When a surface Ru atom (bonded to 9 Ru, and to Hf of the adsorbate; level with the adsorbate-free surface's top heavy atom) beside the adsorbed product of the step HfCl4 → HfCl3* + Cl* on bare Ru(0001) slab (at a coverage of 0.99/nm²) is calculated with r2SCAN on r2SCAN+rVV10 geometries (remark: the product may have lower forms), the atoms-in-molecules (AIM) charge on Ru in the ground state is -0.42 e and the Bader atomic charge q(Ru) in the core-hole final state, hole charge counted is -0.66 e.
When tetrakis(dimethylamido)titanium adsorbed on a full inhibitor layer of acetic acid (bound by AcOH + NH2* → C2H3O2* + NH3; 4.3 per nm²), less one molecule per cell, on a-Si3N4 with an areal density of 4.3 per nm² for NH2 and 4.3 per nm² for NH (supercell area 1.16 nm², p_gas = 10 Pa) is calculated with transition-state theory on optB88-vdW//r2SCAN+rVV10 (remark: not checked against measurements; one patch of a glass that a learned potential made; the slab has a lower form; with estimated vibrations), the log10 of the equilibrium site occupancy (fraction of sites) by the intact molecule at 250 °C, neglecting reactions is -5.3.
When interstitial H in amorphous In-Zn oxide (In:Zn = 2:1) (charge -1, with H bonded to Zn at 1.72 Å, In at 1.82 Å, and 2.47 Å from the nearest O) is calculated with r2SCAN (remark: a learned potential made the glass; this method's wavenumbers just missed their lab check), the highest H vibrational frequency in the harmonic approximation is 1684 cm^-1 and the Bader atomic charge of H is -0.42 e.
We ran harmonic transition-state theory on optB88-vdW//rev-vdW-DF2 on CH2C(O)CHC(CH2)O(a) → CH2C(O)CHC(CH)O(a) + H(a) on the Co(0001) facet (remark: the same calculation in rev-vdW-DF2 missed its lab check on barriers) and found that its log10(kf/s⁻¹) at 200 °C is 5.5, its log10(kf/s⁻¹) at 300 °C is 6.9, its log10(kf/s⁻¹) at 400 °C is 7.8 and its log10 of the reverse reaction rate per site in s⁻¹ at unit coverages and 300 °C is 8.5.
We ran rev-vdW-DF2 on the reaction step from Zn(C2H5)2* and MoO2I2* to Zn(C2H5)2I* and MoO2I* on the Mo(110) facet (remark: this method missed its lab check; only an estimate, as no saddle converged; a reactant or product has no intact minimum) and found that its activation energy relative to the separately adsorbed reactants is 1.02 eV.
We ran LDA on PBEsol geometries on anti-site disordering in Mo3Al [Pm-3n] (long-range atomic order 0.00, ordered limit 1, random limit 0) and found that its Fermi-level DOS per atom is 0.69 states/(eV atom) and its E − E_perfect per atom is 0.270 eV/atom.
When the reaction Ti(N(CH3)2)2Cl2* + SiH3* → Ti(N(CH3)2)2Cl* + SiH3Cl* on Si-terminated C54-TiSi2(111) is calculated with optB88-vdW//rev-vdW-DF2 (remark: the same calculation in rev-vdW-DF2 missed its lab check), the activation energy relative to the separately adsorbed reactants is 1.22 eV.
When the reaction Ti(CH3CH(CH3)O)4(g) + 1/2 [AlCl3]2(g) + 7/2 H2(g) → TiAl(s) + 4 CH3CH(CH3)OH(g) + 3 HCl(g) is calculated with ωB97M(2) with measured sublimation enthalpies and rev-vdW-DF2's formation energy of the solid (remark: the same calculation in ωB97M-V missed its lab check), the ΔrH(298 K) is 6.95 eV.
We ran transition-state theory on HSE06-D3(BJ)//r2SCAN+rVV10 on AsH3 adsorbed on SiOCH model surface of methylated a-SiO2 (2.8 Si-CH3/nm², 1.4 OH/nm²) (supercell area 1.45 nm², p_gas = 10 Pa) (remark: not checked against measurements; one patch of a glass that a learned potential made; the slab may have a lower form) and found that its log10 of the equilibrium site occupancy (fraction of sites) by the intact molecule at 250 °C, neglecting reactions is -6.2.
We ran a collision-limit estimate on PBE0-D3(BJ) with Lindemann falloff on the gas-phase reaction Ir(Me-amd)(CO)2 → Ir(CO)2 + Me-amd (Me-amd: N,N'-dimethylacetamidinate) (remark: not checked against measurements; spin-orbit coupling is treated only roughly) and found that its log10 of the upper-bound first-order rate constant (s⁻¹) at 300 °C under 100 Pa of N2 is -18.5.
We ran rev-vdW-DF2//r2SCAN+rVV10 on the reaction Zr(Me2amd)3* + F* → ZrF(Me2amd)3(g) (Me2amd = N,N'-dimethylacetamidinate) at the added Zr atom (originally bonded to 6 F) on β-ZrF4(100) + 1 ZrF4 unit (surface unit cell of 1.54 nm²) (remark: not checked against measurements; a state may be metastable) and found that its energy cost of releasing the etch product from the surface into the gas phase is 2.15 eV.
We ran HISS on a tellurium atom occupying an oxygen lattice site in monoclinic hafnium oxide [P21/c] (O site, CN = 4 (Hf), d_avg = 2.20 Å, M = 0 μB (q = +6), 1 μB (q = +5)) (remark: it has rearranged away from the named sites; one charge is never the lowest (negative U); an unsure charge correction; one vibration describes it poorly; such barriers missed their lab check, and real ones can be far lower) and found that its Marcus electron-capture barrier, q = +6 is 0.77 eV.
When C on Al's site next to interstitial O in α-Al2O3 [R-3c] (charge -1, C1 symmetry, local vibrational mode: the 2nd highest of 3, mainly a stretch of O-C) is calculated with r2SCAN, the kinetic energy distribution (KED) fraction for the C atom in the defect is 0.55, the squared amplitude of the normalised mass-weighted eigenvector on one O atom at a distance of 1.34 Å from the defect C is 0.34, the kinetic energy distribution (KED) fraction for the O atom in the defect is 0.04 and the inclination to the c axis of the motion of the carbon atom in the defect is 51 deg.
When the gas-phase proton-transfer reaction SiHCl3 + HI → SiCl3I + H2 is calculated with transition-state theory with Eckart tunneling on ωB97M-V//ωB97X-D3(BJ) (remark: this method missed its lab check on rates), the log10(k∞/cm³ molecule⁻¹ s⁻¹) at 100 °C is -39.8, the log10(k∞/cm³ molecule⁻¹ s⁻¹) at 200 °C is -34.2, the log10(k∞/cm³ molecule⁻¹ s⁻¹) at 300 °C is -30.4 and the log10(k∞/cm³ molecule⁻¹ s⁻¹) at 400 °C is -27.8.
When CH3NC(CH3)NCH2 on Rh(111) is calculated with rev-vdW-DF2, the shortest C–Rh bond length between adsorbate and surface is 2.08 Å, the shortest N–Rh bond length between adsorbate and surface is 2.05 Å, the length of the longest C-N bond within the adsorbed species is 1.45 Å and the C–C bond distance in the adsorbate is 1.50 Å.
We ran r2SCAN on the recoil ejection of Cl from the surface of H-terminated Si(111) (initially one H per surface Si) with 5.2 H atoms per nm² replaced by Cl (outward normal impulse on an outermost chlorine atom bound to 1 surface silicon atom, 1.15 nm² simulation cell at 0 K) (remark: Bader's method divides the host's own bonds unreliably) and found that its mean Bader charge on the bonded Si neighbors before the kick is 0.55 e.
We ran LAK on r2SCAN geometries on a hydroxyl's O at interstitial H (charge -1; with two electrons trapped on metals) in melt-quenched amorphous InGaZnO4 (quench rate 270 K/ps) (remark: such values missed their lab check; a learned potential made the glass; some sites may ionize in a larger cell; some sites aren't minima in HSE06; most sites include a lasting rearrangement of the glass; most sites are probably less stable than at charge +1) and found that its average absolute ¹⁷O quadrupole coupling constant C_Q for the 5 sites where O is bonded to 2 In and 1 Zn is 5.27 MHz, its average absolute ¹⁷O quadrupole coupling constant C_Q for the 3 sites where O is bonded to 1 In and 1 Ga is 6.58 MHz, its size of the quadrupole coupling C_Q of ¹⁷O (mean over the 4 sites where it's bonded to 1 In, 1 Ga and 1 Zn) is 6.15 MHz and its average absolute ¹⁷O quadrupole coupling constant C_Q for the 4 sites where O is bonded to 1 In and 2 Zn is 5.95 MHz.
We ran LAK on r2SCAN geometries on Ge (Fd-3m) with Ga on 1.85% of the Ge sites (8.1×10²⁰ cm⁻³) (periodic array of neutral dopants, at the undoped r2SCAN lattice, no spin-orbit coupling, conduction band edge taken at L) (remark: not checked against measurements) and found that its distance of the Fermi level below the top of the valence band when as many holes are added to the undoped host's rigid bands is 0.358 eV and its DOS at the Fermi level in the rigid-band approximation (undoped host, same hole density) is 3.8e+21 per eV per cm³.
When a Ga vacancy with added 2 H near the interface of amorphous HfO2 on amorphous InGa3Zn2O8 (3.0 Å into the amorphous InGa3Zn2O8 from interface 1) is calculated with HSE06 (remark: one site in one model), the total spin magnetisation in charge state -1 is 0.00 μ_B.
When hydrolytic Si–N scission mediated by aqueous H3PO4 in a Si(NHSiH3)3-NH2 cluster representing silicon nitride (3 additional explicit H₂O, etchant at 1 mol L⁻¹, associative reaction path) is calculated with ωB97M-V/SMD//B3LYP-D4 (remark: this method missed its lab check; ωB97M-V's Si-N barriers are far below those from measured etch rates), the ΔE‡_elec(gas) contribution to ΔG‡ (25 °C) is -33.8 kJ/mol, the ΔΔG‡_solv (continuum model, 25 °C) is 90.2 kJ/mol, the zero-point vibrational energy (ZPVE) contribution to the Gibbs energy of activation at 25 °C is -3.7 kJ/mol, the ΔH_therm contribution to ΔG‡(25 °C) is -1.8 kJ/mol and the −TΔ‡S (25 °C) is 3.0 kJ/mol.
When the reaction RuF4* → RuF3* + F* on Al-terminated RuAl(100) precovered with 4.7 I per nm² (1.07 nm² cell) is calculated with optB88-vdW//rev-vdW-DF2 (remark: this method puts whole depositions too far uphill), the reaction energy E_rxn, non-interacting separate adsorbates is -0.87 eV.
When Mg on Be's site in wurtzite BeO [P63mc] (neutral, 1e20 defects/cm³, averaged over directions) is calculated with HSE06 (partly with r2SCAN force constants) + T-matrix and Boltzmann transport (remark: the same calculation in r2SCAN missed its lab check), the κL (300 K, defect mass perturbation only) is 261 W/m·K and the LTC at 300 K with the defect modelled solely by changes in interatomic force constants is 241 W/m·K.
When a Zn atom (bonded to 4 O; 3.01 Å from the defect) at an O vacancy holding one H (charge +1; as H on metal; the missing O was bonded to 2 In and 2 Zn; nearest metals Zn at 1.9 Å, In at 2.0 Å, In at 2.2 Å, Zn at 2.4 Å and Zn at 3.0 Å) in amorphous In-Ga-Zn oxide (In:Ga:Zn = 5:1:6) is calculated with r2SCAN (remark: not checked against measurements; a learned potential made the glass; without the cell's charged background, about 0.2 eV higher per unit of positive charge; with the core hole its sign may differ), the Zn 1s binding energy shift without final-state effects, relative to the Zn average in the defect-free film is 0.37 eV and the defect-induced initial-state shift in the Zn 1s binding energy of the same atom is 0.00 eV.
We ran PBEsol on the Σ9 (221)[1-10] symmetric tilt grain boundary in diamond-cubic C (remark: not checked against measurements) and found that its EGB is 1.235 J/m^2.